DFT results

An O atom (of a hydroxyl; neighbours In at 2.13 Å (which has 5 O), In at 2.14 Å (6 O); H at 0.977 Å; 0.98 Å from the defect) at interstitial H (charge +1; as a hydroxyl; nearest metals In at 2.6 Å, In at 2.8 Å, In at 2.8 Å, Ga at 3.3 Å and In at 3.6 Å) in In-Ga-O in the amorphous phase (In:Ga at. ratio 2:1) was studied in r2SCAN with half a core hole (remark: such values missed their lab check; a learned potential made the glass), where its shift of the onset of the O K-edge absorption (relative to the same atom without the defect) equals 1.39 eV and its shift of the centroid of the O K-edge absorption (relative to the same atom without the defect) equals 1.34 eV.
An O atom (of a hydroxyl; neighbours Zn at 2.10 Å (which has 4 O), In at 2.16 Å (6 O), In at 2.25 Å (6 O); H at 0.989 Å; 0.99 Å from the defect) at interstitial H (charge +1; as a hydroxyl; nearest metals Zn at 2.4 Å, Zn at 2.5 Å, Ga at 2.6 Å, In at 2.7 Å and In at 2.8 Å) in amorphous indium gallium zinc oxide with an atomic ratio of In:Ga:Zn = 4:2:3 was studied in LAK with a full core hole on r2SCAN geometries (remark: such values missed their lab check; a learned potential made the glass), where its shift of the onset of the O K-edge absorption (relative to the same atom without the defect) equals 1.81 eV and its shift of the centroid of the O K-edge absorption (relative to the same atom without the defect) equals 1.23 eV.
Within LAK with a full core hole on r2SCAN geometries, an O atom (neighbours Zn at 1.99 Å (which has 4 O), Zn at 2.00 Å (4 O), Zn at 2.06 Å (4 O), In at 2.20 Å (4 O); 2.74 Å from the defect) at an O vacancy (charge +2; the missing O was bonded to 1 In and 3 Zn; nearest metals Zn at 2.3 Å, Zn at 2.3 Å, Zn at 2.5 Å, In at 2.5 Å and Zn at 3.1 Å) in In-Zn-O in the amorphous phase (In:Zn at. ratio 1:3) (remark: such values missed their lab check; a learned potential made the glass; includes a lasting rearrangement of the glass) is found to have a shift of the onset of the O K-edge absorption (relative to the same atom without the defect) of -0.34 eV and a shift of the centroid of the O K-edge absorption (relative to the same atom without the defect) of 0.07 eV.
Within LAK with a full core hole on r2SCAN geometries, an O atom (of a hydroxyl; neighbours In at 2.10 Å (which has 6 O), In at 2.14 Å (5 O); H at 0.995 Å; 1.0 Å from the defect) at interstitial H (charge +1; as a hydroxyl; nearest metals Zn at 2.6 Å, In at 2.6 Å, Ga at 2.6 Å, In at 2.7 Å and Zn at 2.8 Å) in amorphous InGaZnO4 (remark: such values missed their lab check; a learned potential made the glass; includes a lasting rearrangement of the glass) is found to have a shift of the onset of the O K-edge absorption (relative to the same atom without the defect) of 1.31 eV and a shift of the centroid of the O K-edge absorption (relative to the same atom without the defect) of 1.05 eV.
An O atom (of a hydroxyl; neighbours In at 2.20 Å (which has 5 O), In at 2.22 Å (5 O), In at 2.40 Å (6 O); H at 1.003 Å; 1.0 Å from the defect) at interstitial H (charge +1; as a hydroxyl; nearest metals In at 2.6 Å, Ga at 2.7 Å, In at 2.7 Å, In at 2.8 Å and In at 2.8 Å) in amorphous indium gallium zinc oxide with an atomic ratio of In:Ga:Zn = 3:1:1 was studied in r2SCAN with a full core hole (remark: such values missed their lab check; a learned potential made the glass), where its shift of the onset of the O K-edge absorption (relative to the same atom without the defect) equals 1.40 eV and its shift of the centroid of the O K-edge absorption (relative to the same atom without the defect) equals 0.82 eV.
Within LAK with a full core hole on r2SCAN geometries, an O atom (neighbours Ga at 1.85 Å (which has 4 O), Ga at 1.87 Å (4 O), Ga at 1.92 Å (4 O); 3.99 Å from the defect) at an O vacancy (charge +2; the missing O was bonded to 2 Ga and 1 Zn; nearest metals Ga at 2.1 Å, Zn at 2.1 Å, Ga at 2.5 Å, Zn at 2.8 Å and Ga at 3.1 Å) in amorphous Ga-Zn oxide (Ga:Zn = 2:1) (remark: such values missed their lab check; a learned potential made the glass; includes a lasting rearrangement of the glass) is found to have a shift of the onset of the O K-edge absorption (relative to the same atom without the defect) of 0.54 eV and a shift of the centroid of the O K-edge absorption (relative to the same atom without the defect) of 0.05 eV.
Within r2SCAN with half a core hole, an O atom (neighbours Zn at 1.92 Å (which has 4 O), In at 2.06 Å (5 O), In at 2.18 Å (5 O), In at 2.59 Å (4 O); 3.6 Å from the defect) at an O vacancy (charge 0; the missing O was bonded to 2 In, 1 Ga and 1 Zn; nearest metals In at 1.7 Å, In at 1.9 Å, Zn at 2.6 Å, Ga at 3.2 Å and Ga at 3.3 Å) in amorphous indium gallium zinc oxide with an atomic ratio of In:Ga:Zn = 5:1:3 (remark: such values missed their lab check; a learned potential made the glass) is found to have a shift of the onset of the O K-edge absorption (relative to the same atom without the defect) of -0.92 eV and a shift of the centroid of the O K-edge absorption (relative to the same atom without the defect) of 0.10 eV.
An O atom (neighbours Zn at 1.95 Å (which has 4 O), In at 2.02 Å (5 O), In at 2.04 Å (4 O); 2.39 Å from the defect) at an O vacancy (charge +2; the missing O was bonded to 3 In and 1 Zn; nearest metals In at 2.3 Å, Zn at 2.5 Å, In at 2.7 Å, In at 3.2 Å and In at 3.3 Å) in amorphous In-Zn oxide (In:Zn = 1:2) was studied in r2SCAN with a full core hole (remark: such values missed their lab check; a learned potential made the glass), where its shift of the onset of the O K-edge absorption (relative to the same atom without the defect) equals 0.01 eV and its shift of the centroid of the O K-edge absorption (relative to the same atom without the defect) equals -0.12 eV.
Within LAK with a full core hole on r2SCAN geometries, an O atom (neighbours Ga at 1.88 Å (which has 4 O), Ga at 2.01 Å (4 O), Zn at 2.07 Å (4 O), In at 2.24 Å (5 O); 2.52 Å from the defect) at an O vacancy (charge +2; the missing O was bonded to 2 Ga and 1 Zn; nearest metals Ga at 1.8 Å, Zn at 1.9 Å, Ga at 2.7 Å, Ga at 2.7 Å and Ga at 3.4 Å) in amorphous indium gallium zinc oxide with an atomic ratio of In:Ga:Zn = 2:1:1 (remark: such values missed their lab check; a learned potential made the glass) is found to have a shift of the onset of the O K-edge absorption (relative to the same atom without the defect) of 0.48 eV and a shift of the centroid of the O K-edge absorption (relative to the same atom without the defect) of -0.44 eV.
An O atom (neighbours Zn at 1.92 Å (which has 4 O), Ga at 1.95 Å (4 O), In at 2.19 Å (5 O), In at 2.46 Å (6 O); 2.85 Å from the defect) at an O vacancy (charge 0; the missing O was bonded to 1 In and 2 Ga; nearest metals Ga at 1.6 Å, In at 1.7 Å, Ga at 2.2 Å, Zn at 2.9 Å and In at 3.1 Å) in amorphous indium gallium zinc oxide with an atomic ratio of In:Ga:Zn = 2:3:1 was studied in r2SCAN with a full core hole (remark: such values missed their lab check; a learned potential made the glass), where its shift of the onset of the O K-edge absorption (relative to the same atom without the defect) equals -0.09 eV and its shift of the centroid of the O K-edge absorption (relative to the same atom without the defect) equals 0.06 eV.
Within r2SCAN with a full core hole, an O atom (neighbours Zn at 1.96 Å (which has 4 O), In at 2.11 Å (5 O), In at 2.17 Å (4 O), In at 2.37 Å (6 O); 2.52 Å from the defect) at an O vacancy (charge +2; the missing O was bonded to 4 In; nearest metals In at 2.2 Å, In at 2.3 Å, In at 2.4 Å, In at 2.8 Å and Zn at 3.2 Å) in In-Zn-O in the amorphous phase (In:Zn at. ratio 1:1) (remark: such values missed their lab check; a learned potential made the glass) is found to have a shift of the onset of the O K-edge absorption (relative to the same atom without the defect) of 0.66 eV and a shift of the centroid of the O K-edge absorption (relative to the same atom without the defect) of -0.41 eV.
Within r2SCAN with a full core hole, an O atom (of a hydroxyl; neighbours Ga at 2.05 Å (which has 5 O), In at 2.20 Å (6 O), In at 2.47 Å (5 O); H at 1.000 Å; 1.0 Å from the defect) at interstitial H (charge +1; as a hydroxyl; nearest metals Ga at 2.4 Å, In at 2.6 Å, In at 2.7 Å, In at 2.9 Å and In at 3.1 Å) in amorphous In-Ga oxide (In:Ga = 3:1) (remark: such values missed their lab check; a learned potential made the glass) is found to have a shift of the onset of the O K-edge absorption (relative to the same atom without the defect) of 1.57 eV and a shift of the centroid of the O K-edge absorption (relative to the same atom without the defect) of 0.71 eV.
Within r2SCAN with half a core hole, an O atom (neighbours Ga at 1.77 Å (which has 4 O), Ga at 1.80 Å (4 O); 2.2 Å from the defect) at an O vacancy (charge +2; the missing O was bonded to 1 In and 2 Ga; nearest metals Ga at 2.0 Å, In at 2.4 Å, Ga at 2.5 Å, Ga at 3.4 Å and Ga at 3.7 Å) in amorphous In-Ga oxide (In:Ga = 1:5) (remark: such values missed their lab check; a learned potential made the glass; the structure isn't a minimum in HSE06; includes a lasting rearrangement of the glass) is found to have a shift of the onset of the O K-edge absorption (relative to the same atom without the defect) of -1.81 eV and a shift of the centroid of the O K-edge absorption (relative to the same atom without the defect) of -0.66 eV.
Within LAK with a full core hole on r2SCAN geometries, an O atom (of a hydroxyl; neighbours In at 2.19 Å (which has 6 O), In at 2.23 Å (5 O), In at 2.23 Å (5 O); H at 0.986 Å; 0.99 Å from the defect) at interstitial H (charge +1; as a hydroxyl; nearest metals Zn at 2.3 Å, In at 2.6 Å, In at 2.7 Å, In at 2.7 Å and In at 2.8 Å) in In-Zn-O in the amorphous phase (In:Zn at. ratio 2:1) (remark: such values missed their lab check; a learned potential made the glass; the structure isn't a minimum in HSE06) is found to have a shift of the onset of the O K-edge absorption (relative to the same atom without the defect) of 1.85 eV and a shift of the centroid of the O K-edge absorption (relative to the same atom without the defect) of 1.04 eV.
An O atom (neighbours In at 2.19 Å (which has 5 O), In at 2.25 Å (5 O), In at 2.29 Å (5 O), In at 2.32 Å (6 O); 1.68 Å from the defect) at an O vacancy (charge +2; the missing O was bonded to 4 In; nearest metals In at 2.0 Å, In at 2.3 Å, In at 2.5 Å, In at 2.6 Å and In at 3.1 Å) in amorphous indium gallium zinc oxide with an atomic ratio of In:Ga:Zn = 4:1:1 was studied in LAK with a full core hole on r2SCAN geometries (remark: such values missed their lab check; a learned potential made the glass; includes a lasting rearrangement of the glass), where its shift of the onset of the O K-edge absorption (relative to the same atom without the defect) equals -0.43 eV and its shift of the centroid of the O K-edge absorption (relative to the same atom without the defect) equals -0.59 eV.
An O atom (neighbours In at 2.10 Å (which has 5 O), In at 2.12 Å (5 O), In at 2.30 Å (6 O), In at 2.31 Å (5 O); 2.43 Å from the defect) at an O vacancy (charge 0; the missing O was bonded to 4 In; nearest metals In at 1.9 Å, In at 2.3 Å, In at 2.5 Å, In at 2.7 Å and Zn at 3.1 Å) in In-Zn-O in the amorphous phase (In:Zn at. ratio 5:1) was studied in LAK with a full core hole on r2SCAN geometries (remark: such values missed their lab check; a learned potential made the glass; it may ionize in a larger cell), where its shift of the onset of the O K-edge absorption (relative to the same atom without the defect) equals -0.27 eV and its shift of the centroid of the O K-edge absorption (relative to the same atom without the defect) equals -0.36 eV.
Within r2SCAN with a full core hole, an O atom (of a hydroxyl; neighbours In at 2.25 Å (which has 5 O), In at 2.27 Å (5 O), In at 2.51 Å (7 O); H at 0.979 Å; 0.98 Å from the defect) at interstitial H (charge +1; as a hydroxyl; nearest metals Zn at 2.5 Å, In at 2.5 Å, In at 2.8 Å, In at 2.9 Å and Ga at 2.9 Å) in amorphous indium gallium zinc oxide with an atomic ratio of In:Ga:Zn = 3:1:2 (remark: such values missed their lab check; a learned potential made the glass) is found to have a shift of the onset of the O K-edge absorption (relative to the same atom without the defect) of 1.97 eV and a shift of the centroid of the O K-edge absorption (relative to the same atom without the defect) of 0.66 eV.